Calculated properties

crystal, symmetry, functional, unscreened intraband plasma energy [eV], first (lowest) plasmon energy [eV], plasmonic quality factor −ε1/ε2 at 633 nm, percentage of solar radiation absorbed by an opaque slab [%], visible light transmittance of a 10 nm film [%], hyperbolic spectral bandwidth Δ(ħω) [eV]
Co5Ni4, I4/mmm, r2SCAN, 6.50, 12.10, 0.49, 28, 20, 0.00